First-principles data

## AlCaCl$_6$In (space group P312, no. 149)
HISS results
elastic stiffness coefficient c$_{44}$: 6.27 GPa
highest zone-center phonon frequency of the computed cell: 347.1 1/cm
ν$_H$: 0.338
polycrystalline longitudinal sound velocity: 3.332 km s⁻¹
shear sound speed (polycrystalline): 1.650 km s⁻¹
Θ$_D$ (elastic): 177.9 K

## Pd2CuAl3 (space group P-3m1)
MACE-MPA-0 (machine-learned potential) results
elastic stiffness coefficient c$_{44}$: 31.24 GPa
ν$_H$: 0.387
polycrystalline longitudinal sound velocity: 5.136 km s⁻¹
shear sound speed (polycrystalline): 2.208 km s⁻¹
Θ$_D$ (elastic): 308.7 K

## BaAuIn2Ge (space group I4mm)
SevenNet-0 (machine-learned potential) results
elastic stiffness coefficient c$_{44}$: 8.33 GPa
ν$_H$: 0.401
polycrystalline longitudinal sound velocity: 2.519 km s⁻¹
shear sound speed (polycrystalline): 1.023 km s⁻¹
Θ$_D$ (elastic): 114.9 K

## D019 Mg$_3$Y
PET-OMAD-S (machine-learned potential) results
elastic stiffness coefficient c$_{44}$: 22.50 GPa
ν$_H$: 0.244
polycrystalline longitudinal sound velocity: 5.103 km s⁻¹
shear sound speed (polycrystalline): 2.967 km s⁻¹
Θ$_D$ (elastic): 338.4 K

## AsAu$_2$Ba$_2$Sn (space group P-6m2, no. 187)
MACE-MPA-0 (machine-learned potential) results
elastic stiffness coefficient c$_{44}$: 22.36 GPa
ν$_H$: 0.265
polycrystalline longitudinal sound velocity: 3.001 km s⁻¹
shear sound speed (polycrystalline): 1.696 km s⁻¹
Θ$_D$ (elastic): 179.8 K

## BiOS (space group I4/mmm, no. 139)
r²SCAN results
elastic stiffness coefficient c$_{44}$: -0.82 GPa

## Te$_8$Tl$_3$Y$_3$Zr (space group R-3m, no. 166)
PET-OMAD-S (machine-learned potential) results
elastic stiffness coefficient c$_{44}$: 23.58 GPa
ν$_H$: 0.226
polycrystalline longitudinal sound velocity: 2.904 km s⁻¹
shear sound speed (polycrystalline): 1.728 km s⁻¹
Θ$_D$ (elastic): 176.0 K

## Ni$_2$Si$_2$Ta (space group I4/mmm, no. 139)
MACE-MPA-0 (machine-learned potential) results
elastic stiffness coefficient c$_{44}$: 71.45 GPa
ν$_H$: 0.373
polycrystalline longitudinal sound velocity: 4.955 km s⁻¹
shear sound speed (polycrystalline): 2.228 km s⁻¹
Θ$_D$ (elastic): 320.3 K

## FeHf$_2$LiO$_6$ (space group R3, no. 146)
Hartree-Fock results
elastic stiffness coefficient c$_{44}$: 71.31 GPa
maximum spin magnetic moment on a single atom: 4.616 Bohr magnetons
ν$_H$: 0.273
polycrystalline longitudinal sound velocity: 6.080 km s⁻¹
shear sound speed (polycrystalline): 3.395 km s⁻¹
Θ$_D$ (elastic): 495.4 K

## In$_2$Pd$_3$Zn (space group P4/mmm, no. 123)
SevenNet-0 (machine-learned potential) results
elastic stiffness coefficient c$_{44}$: 31.66 GPa
ν$_H$: 0.436

## AlPt$_2$Sc (space group P6$_3$/mmc, no. 194)
PET-OMat-S (machine-learned potential) results
elastic stiffness coefficient c$_{44}$: 44.91 GPa
ν$_H$: 0.343
polycrystalline longitudinal sound velocity: 4.366 km s⁻¹
shear sound speed (polycrystalline): 2.132 km s⁻¹
Θ$_D$ (elastic): 275.5 K

## AgBaCuSi (space group R3m, no. 160)
PET-MAD-S 1.6 (machine-learned potential) results
elastic stiffness coefficient c$_{44}$: 17.98 GPa
ν$_H$: 0.300
polycrystalline longitudinal sound velocity: 3.783 km s⁻¹
shear sound speed (polycrystalline): 2.021 km s⁻¹
Θ$_D$ (elastic): 235.3 K

## KAlSbH (space group R3m)
PET-MAD-S 1.6 (machine-learned potential) results
elastic stiffness coefficient c$_{44}$: 11.18 GPa
ν$_H$: 0.247
polycrystalline longitudinal sound velocity: 4.072 km s⁻¹
shear sound speed (polycrystalline): 2.360 km s⁻¹
Θ$_D$ (elastic): 262.9 K

## Al$_3$In$_3$P$_2$Sb$_4$ (space group P3m1, no. 156)
MACE-MPA-0 (machine-learned potential) results
elastic stiffness coefficient c$_{44}$: 21.21 GPa
ν$_H$: 0.309
Vickers hardness H$_V$ from an empirical formula: 3.526 GPa
polycrystalline longitudinal sound velocity: 4.311 km s⁻¹
shear sound speed (polycrystalline): 2.267 km s⁻¹
Θ$_D$ (elastic): 243.8 K

## AsNi$_6$Si (space group P4/mmm, no. 123)
GGA-PBEsol results
elastic stiffness coefficient c$_{44}$: 108.5 GPa
ν$_H$: 0.312
polycrystalline longitudinal sound velocity: 6.333 km s⁻¹
shear sound speed (polycrystalline): 3.308 km s⁻¹
Θ$_D$ (elastic): 499.8 K

## Cs$_2$FO$_3$Sb (space group I4mm, no. 107)
SevenNet-0 (machine-learned potential) results
elastic stiffness coefficient c$_{44}$: 11.08 GPa
ν$_H$: 0.186
polycrystalline longitudinal sound velocity: 3.037 km s⁻¹
shear sound speed (polycrystalline): 1.885 km s⁻¹
Θ$_D$ (elastic): 226.4 K

## Br$_2$ClRb$_3$ (space group P-3m1, no. 164)
MACE-MPA-0 (machine-learned potential) results
elastic stiffness coefficient c$_{44}$: 9.37 GPa
ν$_H$: 0.273
polycrystalline longitudinal sound velocity: 2.640 km s⁻¹
shear sound speed (polycrystalline): 1.474 km s⁻¹
Θ$_D$ (elastic): 142.0 K

## Co$_2$CuNb (space group P4/mmm, no. 123)
SevenNet-0 (machine-learned potential) results
remark: doubtful: it relaxed to a cell whose proportions differ from the given one's by over 8%
elastic stiffness coefficient c$_{44}$: 38.03 GPa
ν$_H$: 0.399
polycrystalline longitudinal sound velocity: 5.186 km s⁻¹
shear sound speed (polycrystalline): 2.128 km s⁻¹
Θ$_D$ (elastic): 309.0 K

## Al$_3$MnNi$_2$ (space group P4/mmm, no. 123)
PET-OMat-S (machine-learned potential) results
elastic stiffness coefficient c$_{44}$: 122.7 GPa
ν$_H$: 0.294
polycrystalline longitudinal sound velocity: 6.668 km s⁻¹
shear sound speed (polycrystalline): 3.604 km s⁻¹
Θ$_D$ (elastic): 517.7 K

## Nb$_3$V (space group P4/mmm, no. 123)
HSE12 results
elastic stiffness coefficient c$_{44}$: -16.01 GPa

## Al$_4$As$_3$In$_2$P$_3$ (space group P3m1, no. 156)
PET-OMAD-S (machine-learned potential) results
elastic stiffness coefficient c$_{44}$: 28.54 GPa
ν$_H$: 0.287
Vickers hardness H$_V$ from an empirical formula: 5.171 GPa
polycrystalline longitudinal sound velocity: 5.429 km s⁻¹
shear sound speed (polycrystalline): 2.965 km s⁻¹
Θ$_D$ (elastic): 344.8 K

## TaMo7 (space group I4/mmm)
EAM (force field) results
elastic stiffness coefficient c$_{44}$: 110.3 GPa
ν$_H$: 0.304
polycrystalline longitudinal sound velocity: 6.090 km s⁻¹
shear sound speed (polycrystalline): 3.232 km s⁻¹
Θ$_D$ (elastic): 428.1 K

## NTi$_3$ (space group R-3c, no. 167)
MACE-MPA-0 (machine-learned potential) results
elastic stiffness coefficient c$_{44}$: 68.88 GPa
ν$_H$: 0.299
polycrystalline longitudinal sound velocity: 6.925 km s⁻¹
shear sound speed (polycrystalline): 3.705 km s⁻¹
Θ$_D$ (elastic): 513.4 K

## Al$_2$LaLuO$_6$ (space group P3m1, no. 156)
MACE-MPA-0 (machine-learned potential) results
remark: doubtful: the cell is unstable against strain in DFT
elastic stiffness coefficient c$_{44}$: 33.11 GPa
ν$_H$: 0.360
polycrystalline longitudinal sound velocity: 4.262 km s⁻¹
shear sound speed (polycrystalline): 1.994 km s⁻¹
Θ$_D$ (elastic): 285.3 K